Computed values

According to GGA-PBEsol, TaNbTiSi6 in P2 has an E_f of -0.7 eV/atom.
According to HSE, manganese gallate (MnGa2O4) in I-4 has a cell volume per atom of 14 Å³ per atom.